We ran r²SCAN on the (110) surface of Mg2Sc2Cu (I4/mmm) (9.2 Å film) and found that its mean nearest-neighbour distance is 2.789 Å, its film thickness (nucleus to nucleus) is 6.924 Å and its minimum nearest-neighbour distance is 2.619 Å. When Pb substituting for In (site 1 of 2) in In4GaAlAs6 (C222) (1 in 8) is calculated with HSE06, the calculated energy gap between occupied and unoccupied states is 0.000 eV. We ran r²SCAN on a neutral native silicon interstitial in Pt4CaSi2 (No. 136) (periodic cell with 28 atoms) and found that its density of electronic states g(E) within roughly 0.4 eV on either side of the Fermi level is 0.335 states/eV per atom. When the (010) surface plane of ZrTe2 (No. 12) (3.9 Å slab) is calculated with optB88-vdW (remark: doubtful: it includes the strain energy of another functional's geometry), the γ_surf is 0.51 J/m2. When the (110) surface plane of RhTi2 (No. 139) (10.7 Å slab) is calculated with HSE06, the vacuum work function is 4.23 eV. When the (100) surface plane of Bi2CuU (No. 129) (4.5 Å slab) is calculated with LDA (remark: not the ground state; doubtful), the γ_surf is 0.86 J/m2. We ran PET-OMat-S (machine-learned potential) on Zn3Ca2Ge (No. 26) and found that its Voigt–Reuss–Hill shear modulus is 30.12 GPa, its polycrystalline Young's modulus (Hill) is 74.14 GPa, its ν (Hill average) is 0.231, its vL (polycrystal) is 4.349 km s⁻¹, its transverse acoustic velocity vT in polycrystalline form is 2.573 km s⁻¹ and its Debye temperature from elastic constants is 306.5 K. When P substituting for O in NbO (Pm-3m) (16.7% P) is calculated with r²SCAN, the density of electronic states g(E) within roughly 0.4 eV on either side of the Fermi level is 0.341 states/eV per atom. We ran r²SCAN on the (10-10) surface plane of SnAuSc (No. 186) (3.9 Å slab) and found that its mean nearest-neighbour distance is 2.738 Å, its film thickness (nucleus to nucleus) is 2.858 Å and its minimum nearest-neighbour distance is 2.674 Å. When neutral antisite palladium on the gold sublattice (8-fold site) in Au4PdSr (No. 187) (36-atom cell, μi = μi(pure element)) is calculated with r2SCAN+rVV10, the E_form is -0.19 eV. When an antimony atom occupying a palladium lattice site (site 2 of 2) in TiAl3-type InPd3 (No. 139) (1/24 substitution) is calculated with r²SCAN, the lattice constant a is 4.057 Å, the unit-cell parameter c is 7.900 Å, the average distance from the dopant site to its 12 nearest neighbors is 2.875 Å and the volume change per atom is 1.722 %. We ran HISS on a slab model of the (100) surface of PdMgSr (approximately 8 Å thick, with Ni on the outermost Pd sites) and found that its vacuum work function is 3.50 eV. When the (11-20) surface plane of AlGa3P3Sb (No. 160) (6.0 Å slab) is calculated with sX-LDA, the calculated E_gap is 0.50 eV. When Rh3RuCa2Si4 (No. 115) is calculated with r²SCAN, the density of electronic states g(E) within roughly 0.4 eV on either side of the Fermi level is 0.360 states/eV per atom. When Mg2Sc4SnSi3 (Amm2) is calculated with PET-OMat-S (machine-learned potential), the formation energy from the elements is -0.60 eV per atom. We ran r²SCAN on a neutral scandium vacancy defect in Ga8RhSc2 (No. 123) (periodic cell with 33 atoms) and found that its mean radial shift ⟨Δr⟩ of the defect's first neighbours (negative if inward) is -0.096 Å and its greatest distance moved by any host atom is 0.144 Å. We ran r²SCAN on the (11-20) surface plane of HgGeS (No. 156) (8.9 Å slab) and found that its electron affinity χ is 4.36 eV. When the (110) surface plane of GaRbCs2F6 (No. 225) (9.7 Å slab) is calculated with GGA-PBEsol, the ionization potential is 7.09 eV. When Ir5Co (P-62m) is calculated with MACE-MPA-0 (machine-learned potential) (remark: not the ground state), the cell volume per atom is 13.9 Å³ per atom. We ran LDA on a selenium atom occupying an oxygen lattice site (site 2 of 4) in CaTe3O8 (No. 15) (1/16 substitution) (remark: doubtful: it includes the strain energy of another functional's geometry) and found that its ΔE_sub is 4.31 eV. When the (110) surface plane of AlPtCoIr (No. 99) (7.8 Å slab) is calculated with SCAN+rVV10, the vacuum work function is 5.05 eV. We ran r²SCAN on the (100) surface plane of Ga2NbTa2 (No. 127) (13.7 Å slab) and found that its mean nearest-neighbour distance is 2.585 Å, its film thickness (nucleus to nucleus) is 12.49 Å and its minimum nearest-neighbour distance is 2.469 Å. When the (001) surface of IrBiTe (P213) (9.8 Å film) is calculated with PET-MAD-S 1.6 (machine-learned potential), the γ_surf is 0.97 J/m2. We ran GGA-PBEsol on neutral antisite tungsten on the iridium sublattice (site 1 of 3) in Ir3Ru3W2 (No. 6) (32-atom cell, μi = μi(pure element)) and found that its E_form is 1.41 eV. When a chromium atom occupying a tin lattice site (next to 6 Se) in Pt3Sn2S3Se7 (No. 156) (1/6 substitution) is calculated with HSE06, the density of electronic states g(E) within roughly 0.4 eV on either side of the Fermi level is 0.126 states/eV per atom, the spin polarisation in the vicinity of the Fermi level is 9.04 %, the total spin magnetic moment of the cell is 2.84 Bohr magnetons and the maximum local spin moment is 3.114 Bohr magnetons. We ran GGA-PBEsol on Sb substituting for Nb in Nb2AlC MAX phase (P63/mmc) (1 in 16) and found that its ΔE_sub is 4.70 eV. When LiLuF4 (I41/a) is calculated with PET-MAD-S 1.6 (machine-learned potential), the cell volume per atom is 11.4 Å³ per atom. When the (100) surface plane of Co3Si (No. 59) (5.9 Å slab) is calculated with GGA-PBEsol, the vacuum work function is 5.02 eV. We ran r²SCAN on GaTlSe2 (No. 140) and found that its calculated Eg^dir is 0.847 eV. We ran HSE06 on Ge23Se (No. 1) (intermediate pair configuration) (remark: doubtful: it includes the strain energy of another functional's geometry) and found that its pair binding energy (negative = bound) is -0.802 eV. We ran r²SCAN on the (11-20) surface plane of AlZr4C2Sb (No. 187) (6.7 Å slab) and found that its vacuum work function is 3.34 eV. We ran r2SCAN+D3(BJ)-ATM on Ba2OHI (C2/m) and found that its harmonic average of the effective mass of holes over crystal directions is 2.283 m_e.